DFT results

EAM (force field) predicts that NiCu4 (space group No. 139) has a softest optical mode frequency at q = 0 (negative if unstable) of 100.8 cm⁻¹.
DFT (PBEsol) gives NbNiSi (space group Pnma) an E_f of -0.8 eV per atom.
vdW-DF2 gives a neutral Pt vacancy (7-fold site) in Sr2CaPt8Pd (space group C2/m) (36-atom cell) a mean density of states in a window of roughly ±0.4 eV centred on E_F of 0.612 states/eV per atom.
HSE06+D3(BJ) predicts that Na2ZrCl6 (space group R-3) (remark: doubtful: it includes the strain energy of another functional's geometry) has an E_f of -2.1 eV per atom. As measured, Na2ZrCl6 (P-3m1) has a formation enthalpy of -1835 kJ/mol, or -2.113 eV/atom (298 K).
DFT (PBEsol) gives Zn_P^{×} (5-fold site) in Ca2Ir4ZnP3 (space group No. 115) (30-site supercell) a mean density of states in a window of roughly ±0.4 eV centred on E_F of 0.361 states/eV per atom.
r2SCAN meta-GGA predicts that Va_Ba^{×} (site 3 of 3) in Ba3MgTaNbO9 (space group No. 156) (30-site supercell) has a mean outward relaxation of the nearest neighbours around the defect of 0.026 angstrom and a maximum atomic displacement in the host lattice of 0.109 angstrom.
DFT-LDA gives a (10-10)-oriented surface of In2AlAs3 (space group No. 186) (7.3 Å thick film) an IP of 5.1 eV.
MS-PBEl gives In2Se5 (space group C2/m) a calculated VBM–CBM gap of 1.1 eV.
DFT-LDA predicts that F_O (site 2 of 2) in ZnCr2SnO6 (space group No. 146) (1/24 substitution) has a net μ_spin per cell of 24.93 μB and a max. atomic spin moment m_s of 3.031 μB.
rVV10 gives a freestanding sheet of ZrTiSnS6 (space group No. 146) (1-layer) (remark: doubtful) an electron affinity of 6.1 eV.
HSE06 hybrid DFT gives HfZrCoNi (space group No. 38) (remark: doubtful: it includes the strain energy of another functional's geometry) an E_f of -0.3 eV per atom.
DFT (PBEsol) gives P substituting for S (site 3 of 3) in Zn5S3Te2 (space group R3m) (1 in 12) a ΔE_sub of 1.4 eV.